Simulation summary

orthorhombic SiPN$_3$ (Pmn2$_1$, orthorhombic), element: P
functional: GIPAW in r²SCAN-L, on the structure from r²SCAN
δ$_{iso}$(³¹P): -22 ppm
maximum ³¹P shielding span: 110 ppm

tetragonal CuPS$_3$ (P4$_2$/mnm, tetragonal)
functional: GIPAW in r²SCAN-L, on the structure from r²SCAN
δ$_{iso}$(³¹P): 61 ppm
maximum ³¹P shielding span: 361 ppm